Simulation summary

Si-decorated Σ3 (112)[11̄0] coherent twin boundary of bcc Mo, substituting for Mo, 2.74 solute atoms per nm² / LAK + Landauer transport (remark: the same calculation in r2SCAN missed its lab check on pure metals' clean boundaries; may not be converged) / ΔRA relative to the clean boundary: 0.324 fΩ m² / Sharvin-corrected specific resistance: 1.00 fΩ m² / mean electron reflection probability: 53.6 % / conductance per area from the Landauer formula: 0.5355 ×10¹⁵ S/m²
Al-containing symmetric tilt CSL boundary Σ13 (320)[001] in fcc-Cu, substituting for Cu, 4.34 solute atoms per nm² / r2SCAN + Landauer transport (remark: this method missed its lab check on pure metals' clean boundaries; may not be converged) / ΔRA relative to the clean boundary: 0.053 fΩ m² / Sharvin-corrected specific resistance: 0.170 fΩ m² / mean electron reflection probability: 16.5 % / conductance per area from the Landauer formula: 0.9721 ×10¹⁵ S/m²
Sn at a (112̄1)[11̄00] STGB in hcp Ru, substituting for Ru, 2.39 solute atoms per nm² / LAK + Landauer transport (remark: the same calculation in r2SCAN missed its lab check on pure metals' clean boundaries; may not be converged) / ΔRA relative to the clean boundary: 0.166 fΩ m² / Sharvin-corrected specific resistance: 0.563 fΩ m² / mean electron reflection probability: 47.0 % / conductance per area from the Landauer formula: 0.8335 ×10¹⁵ S/m²